{"formula": "a-Si3N4 surface bearing 4.3 NH2 groups and 4.3 NH groups per nm²", "case": "reaction BuCCH → C6H10* (in which the surface's Si-N bond parts; BuCCH = 1-hexyne), A = 1.16 nm², P = 10 Pa", "xc": "transition-state theory on HSE06-D3(BJ)//r2SCAN+rVV10", "remark": "r2SCAN+rVV10 missed its lab check on sticking probabilities; its edge-sharing tetrahedra may be unusually reactive; one patch of a glass that a learned potential made; the slab has a lower form; with estimated vibrations", "log10 of the rate constant of the reaction from the adsorbed state in s⁻¹ (250 °C)": -9.4}
{"formula": "amorphous SiO2 with 4.1×10¹⁴ OH/cm²", "case": "reaction O-[C2H6ClSi]* + MoCl5 → O-MoCl4* + [C2H6ClSi]Cl at a full inhibitor layer of dichlorodimethylsilane (bound by SiMe2Cl2 + H* → SiC2H6Cl* + HCl; 2.8 per nm²), less one molecule per cell,, A = 1.45 nm², P = 10 Pa", "xc": "transition-state theory on rev-vdW-DF2//r2SCAN+rVV10", "remark": "not checked against measurements; from a constrained structure, not a true saddle; one patch of a glass that a learned potential made; the slab has a lower form; the true top may be higher; with estimated vibrations", "log10 of the rate constant of the reaction from the adsorbed state in s⁻¹ (400 °C)": 2.9}
{"formula": "amorphous Al2O3 with 7.2×10¹⁴ OH/cm²", "case": "reaction O-H* + Mo(MeCp)(CO)2(NO) → O-Mo(CO)2(NO)* + MeCpH (Mo(MeCp)(CO)2(NO) = dicarbonyl(methylcyclopentadienyl)(nitrosyl)molybdenum) at a full inhibitor layer of acetic acid (bound by AcOH + OH* → C2H3O2* + H2O; 5.4 per nm²), less one molecule per cell,, A = 1.11 nm², P = 10 Pa", "xc": "transition-state theory on rev-vdW-DF2//r2SCAN+rVV10", "remark": "not checked against measurements; a higher saddle may lie on the way; an unconfirmed saddle; one patch of a glass that a learned potential made; the reference layer relaxed to a lower form; the slab has a lower form; with estimated vibrations", "log10 of the rate constant of the reaction from the adsorbed state in s⁻¹ (250 °C)": -15.5}
{"formula": "amorphous HfO2 with 6.7×10¹⁴ OH/cm²", "case": "reaction [C4H9S]* + Ru(EtCp)2 → EtCp* + [C4H9S]Ru(EtCp) (Ru(EtCp)2 = bis(ethylcyclopentadienyl)ruthenium) at a full inhibitor layer of butanethiol (bound by BuSH + OH* → C4H9S* + H2O; 3.3 per nm²), less one molecule per cell,, A = 1.19 nm², P = 10 Pa", "xc": "transition-state theory on ωB97M-V//r2SCAN+rVV10", "remark": "not checked against measurements; a lower path may exist; from a constrained structure, not a true saddle; one patch of a glass that a learned potential made; the constraint may raise the top; the true top may be higher; with estimated vibrations", "log10 of the rate constant of the reaction from the adsorbed state in s⁻¹ (250 °C)": -26.2}
{"formula": "clean (0001) surface of ruthenium", "case": "reaction MeSH → CH3S* + H* (by C-H scission; MeSH = methanethiol), A = 1.01 nm², P = 10 Pa", "xc": "transition-state theory on rev-vdW-DF2//r2SCAN+rVV10", "remark": "this method missed its lab check on sticking probabilities; with estimated vibrations", "log10 of the rate constant of the reaction from the adsorbed state in s⁻¹ (250 °C)": 7.5}